First-principles data

compound & symmetry & theory & result \\
\hline
CaMg$_2$SbAs & P3m1 & DFT (PBEsol) & elastic modulus C$_{33}$ 77.10 GPa; elastic modulus C$_{44}$ 35.49 GPa; ν$_{VRH}$ 0.228; polycrystalline longitudinal sound velocity 4.878 km s⁻¹; transverse wave speed c$_T$ in a polycrystalline solid 2.896 km s⁻¹; Debye temperature from elastic constants 324.9 K \\
TiAl$_4$ & I4/m & SOGGA & density of states within about 0.2 eV of the Fermi energy 0.652 states/eV per atom \\